At the PET-OMAD-S (machine-learned potential) level, copper incorporated on the gold sublattice (Cu_Au) in Au1 Mg5 [R32] (sublattice concentration 1/4) shows a substitution energy of 1.40 eV. According to MACE-MPA-0 (machine-learned potential), boron incorporated on the carbon sublattice (B_C) in C1 N1 Nb2 [P6̄m2] (sublattice concentration 1/12) has a substitution energy of 0.47 eV. At the r²SCAN level, arsenic incorporated on the sulfur sublattice (As_S) (site 2 of 3) in S3 Sn2 Te1 [P3m1] (sublattice concentration 1/12) (remark: doubtful: it includes the strain energy of another functional's geometry) shows a substitution energy of 1.55 eV. At the GGA-PBE level, strontium incorporated on the calcium sublattice (Sr_Ca) (site 1 of 2) in Ca2 Ge3 H2 Zn1 [Pm] (sublattice concentration 1/8) shows a substitution energy of -0.12 eV. According to GGA-PBE, gallium incorporated on the aluminum sublattice (Ga_Al) in Al1 As1 In5 P5 [P3m1] (sublattice concentration 1/4) (remark: doubtful: it includes the strain energy of another functional's geometry) has a substitution energy of 0.45 eV. At the GGA-PBEsol level, silicon incorporated on the aluminum sublattice (Si_Al) (site 3 of 5) in Al5 As4 Ga1 Sb2 [P1] (sublattice concentration 1/10) shows a substitution energy of 1.59 eV. According to GGA-PBEsol, C substituting for N (site 1 of 4) in Sc5InN6 [Cmmm] (1 in 12) (remark: doubtful: it includes the strain energy of another functional's geometry) has a substitution energy of 4.13 eV. According to MACE-MPA-0 (machine-learned potential), phosphorus incorporated on the carbon sublattice (P_C) in C1 N1 Ti2 [R3̄m] (sublattice concentration 1/7) has a substitution energy of 1.00 eV. According to WC, molybdenum incorporated on the titanium sublattice (Mo_Ti) (site 1 of 2) in Ge1 Hf1 Si3 Ti1 [Cm] (sublattice concentration 1/4) (remark: doubtful: it includes the strain energy of another functional's geometry) has a substitution energy of 1.57 eV. According to r²SCAN+rVV10, an arsenic substitutional (As_Sb) in gray antimony (Sb) (sublattice concentration 1/32) (remark: doubtful: it includes the strain energy of another functional's geometry) has a substitution energy of 0.08 eV. According to GGA-PBE, barium incorporated on the strontium sublattice (Ba_Sr) in tetragonal SrHfO₃ (sublattice concentration 1/8) (remark: doubtful) has a substitution energy of 0.10 eV. At the GGA-PBEsol level, Sb substituting for Ge in Cd2SnGeO6 [R3] (1 in 4) shows a substitution energy of 0.97 eV. According to GGA-PBEsol, gallium incorporated on the platinum sublattice (Ga_Pt) in Al1 Mo6 Pt1 [Pm3̄] (sublattice concentration 1/4) has a substitution energy of 0.22 eV. According to PET-OMat-S (machine-learned potential), Si substituting for Ga (site 3 of 5) in Ga5AlAs6 [P3m1] (1 in 15) has a substitution energy of 1.01 eV. At the MACE-MPA-0 (machine-learned potential) level, bismuth incorporated on the tellurium sublattice (Bi_Te) (site 3 of 4) in Mo1 Te4 W1 [P3̄m1] (sublattice concentration 1/24) (remark: doubtful: it includes the strain energy of another functional's geometry) shows a substitution energy of 1.25 eV. At the PET-OMat-S+D3(BJ) (machine-learned potential) level, bismuth incorporated on the selenium sublattice (Bi_Se) in S3 Se1 Sn1 Ti1 [P3m1] (sublattice concentration 1/4) shows a substitution energy of 1.73 eV. According to PET-OMat-S+D3(BJ) (machine-learned potential), erbium incorporated on the aluminum sublattice (Er_Al) in layered hexagonal AlN [P6₃/mmc] (sublattice concentration 1/16) has a substitution energy of 1.21 eV. According to r²SCAN, titanium incorporated on the niobium sublattice (Ti_Nb) in Hf2 N6 Nb1 Ta3 [P6̄m2] (sublattice concentration 1/4) (remark: doubtful: it includes the strain energy of another functional's geometry) has a substitution energy of -1.01 eV. At the r²SCAN level, hafnium incorporated on the tantalum sublattice (Hf_Ta) in As1 Si1 Ta1 [P4/nmm] (sublattice concentration 1/8) shows a substitution energy of -0.70 eV. According to GGA-PBE, gold incorporated on the palladium sublattice (Au_Pd) in Li1 Pd2 Sn1 [Fm3̄m] (sublattice concentration 1/16) has a substitution energy of 0.60 eV. At the PET-OMat-S (machine-learned potential) level, germanium incorporated on the gallium sublattice (Ge_Ga) in zinc-blende GaP (sublattice concentration 1/16) shows a substitution energy of 1.03 eV. According to GGA-PBE, bromine incorporated on the sulfur sublattice (Br_S) (3-fold site) in Mo6 S8 Sn1 [R3̄] (sublattice concentration 1/16) has a substitution energy of 0.36 eV. According to GGA-PBE, vanadium incorporated on the chromium sublattice in rock-salt CrC (sublattice concentration 1/16) has a substitution energy of -1.05 eV. At the PET-OMAD-S+D3(BJ) (machine-learned potential) level, arsenic incorporated on the sulfur sublattice (As_S) in Cd2 S1 Se1 [R3̄m] (sublattice concentration 1/7) shows a substitution energy of 2.00 eV. At the AM05 level, silicon incorporated on the aluminum sublattice (Si_Al) in Al1 In3 P4 [P4̄3m] (sublattice concentration 1/4) (remark: doubtful: it includes the strain energy of another functional's geometry) shows a substitution energy of 1.78 eV. At the GGA-PBEsol level, sulfur incorporated on the nitrogen sublattice (S_N) (site 2 of 4) in Al1 N6 Sc5 [P2/m] (sublattice concentration 1/12) shows a substitution energy of 1.58 eV. At the GGA-PBEsol level, Pd substituting for Pt in PtCuAl3 [P3m1] (under +2% of biaxial strain in the (0001) plane, 1 in 9) (remark: doubtful: it includes the strain energy of another functional's geometry) shows a substitution energy of 0.55 eV. At the SevenNet-0 (machine-learned potential) level, indium incorporated on the tungsten sublattice (In_W) (site 3 of 3) in S4 Se4 Ta1 W3 [P3m1] (sublattice concentration 1/9) (remark: doubtful: it includes the strain energy of another functional's geometry) shows a substitution energy of 2.66 eV. At the PET-MAD-S 1.6 (machine-learned potential) level, silicon incorporated on the arsenic sublattice (Si_As) (site 1 of 3) in Al1 As3 Ga3 Sb1 [Pmm2] (sublattice concentration 1/12) shows a substitution energy of 1.39 eV. According to GGA-PBE, rubidium incorporated on the cesium sublattice (Rb_Cs) in Cl4 Cs1 K3 [C2/m] (sublattice concentration 1/4) has a substitution energy of -0.02 eV. At the GGA-PBE level, lithium incorporated on the zinc sublattice (Li_Zn) in Mg1 O2 Zn1 [Pmn2₁] (sublattice concentration 1/8) shows a substitution energy of 0.83 eV. According to revPBE, aluminum incorporated on the silicon sublattice (Al_Si) in Co1 Ni3 Si8 [Pm3̄m] (sublattice concentration 1/16) (remark: doubtful: it includes the strain energy of another functional's geometry) has a substitution energy of -0.55 eV.